Simulation summary

Q: What does r2SCAN give for the Y-Ni-Pt-Ga compound Y₂NiPt₄Ga₃ [P4̄m2]?
A: The unscreened plasma energy of free electrons is 3.88 eV, the least unscreened plasma energy over polarisations is 3.12 eV, the lowest plasmon is 14.48 eV, the plasmonic quality −ε1/ε2 at 633 nm is 0.37, the sunlight absorbed by an opaque piece is 39 % and the daylight through a 10 nm film is 29 %.